Simulation summary

BaPdNpS3 (P21/m) was studied in r²SCAN, where its DOS-weighted average of E − EF over occupied Np 5f states equals -1.02 eV, its occupation n_3p per S atom equals 4.8 and its DOS-weighted average of E − EF over occupied S 3p states equals -3.38 eV.
Within r²SCAN+U, Bi2ZnFeO6 (#146) is found to have an electron effective mass for density of states calculations of 4.8 m_0, an effective density of states in the conduction band at 300 K of 2.7e+20 cm⁻³, a gap to the next-higher conduction band in the same spin channel of 2.11 eV, a hole mass of 3.2 m_0, a valence band DOS mass of 4.6 m_0 and a Nv at 300 K of 2.5e+20 cm⁻³.
NaTl-type NaIn was studied in r²SCAN, where its imaginary part of the interband dielectric function at 3 eV equals 12 and its imaginary part of the interband dielectric function at 5 eV equals 2.1.
MnTe2 (#166) was studied in r²SCAN+rVV10, where its imaginary part of the interband dielectric function at 0.5 eV equals 27, its imaginary part of the interband dielectric function at 0.75 eV equals 21, its imaginary part of the interband dielectric function at 1 eV equals 16, its imaginary part of the interband dielectric function at 1.25 eV equals 18, its imaginary part of the interband dielectric function at 1.5 eV equals 14 and its imaginary part of the interband dielectric function at 2 eV equals 12.
Within r²SCAN, NbNi15Sb4 (P4/mmm) is found to have a shortest Nb–Ni distance of 2.55 Å, a dNN(Ni–Ni) of 2.55 Å and a shortest Ni–Sb distance of 2.60 Å.
Within r²SCAN, Y2AgIn2 (#12) is found to have an occupation n_5p per In atom of 2.6 and a DOS-weighted average of E − EF over occupied In 5p states of -1.98 eV.
Sr3Fe2TcO9 (#12) was studied in r²SCAN+U, where its Bader partial charge averaged over Sr sites equals 1.63 e, its Bader partial charge averaged over Fe sites equals 1.90 e, its Bader partial charge averaged over Tc sites equals 2.53 e and its Bader partial charge averaged over O sites equals -1.25 e.
Within r²SCAN, Y8NiIn3 (#186) is found to have a shortest Y–Ni distance of 2.68 Å and a shortest Y–In distance of 3.09 Å.
AlTiV2O6 (#146) was studied in r²SCAN+U, where its occupation n_2p per O atom equals 5.0 and its normalized first moment of the occupied O 2p projected density of states about the VBM equals -5.21 eV.
CaCuAu4Zn2 (#166) was studied in r²SCAN, where its shortest Cu–Au distance equals 2.58 Å, its shortest Au–Zn distance equals 2.63 Å and its shortest Ca–Au distance equals 3.08 Å.
Ca2Mg2Al15 (#166) was studied in r²SCAN, where its formation energy from the elements equals -0.1 eV atom⁻¹.
Sr4Mg3Al (P4/mmm) was studied in r²SCAN, where its plasma frequency equals 3.80 eV, its rms band velocity at the Fermi level equals 5.10 ×10⁵ m/s, its λ × ρ0 equals 19.1 ×10⁻¹⁶ Ω m², its lowest plasma frequency ωp equals 3.44 eV, its largest intraband plasma frequency equals 3.96 eV and its product of resistivity and electron mean free path along the most favourable axis equals 17.5 ×10⁻¹⁶ Ω m².
IrPd2Sb6 (#162) was studied in r²SCAN, where its calculated band gap Eg equals 0.0 eV.
Within r²SCAN, FeNi4Cu3 (#139) is found to have an imaginary part of the interband dielectric function at 0.5 eV of 67, an imaginary part of the interband dielectric function at 0.75 eV of 60, an imaginary part of the interband dielectric function at 1 eV of 43, an imaginary part of the interband dielectric function at 1.25 eV of 36, an imaginary part of the interband dielectric function at 1.5 eV of 26 and an imaginary part of the interband dielectric function at 2 eV of 21.
Within r²SCAN, Ca2GaIrO6 (#14) is found to have a largest sphere-integrated spin magnetic moment of 0.78 μB and an energy of the most stable non-altermagnetic spin configuration with respect to the most stable altermagnetic one of -18 meV per magnetic atom.
Within r²SCAN+rVV10, AlC3NH8Cl2 (#2) is found to have a valence-band separation Ev1 − Ev2 of 0.10 eV.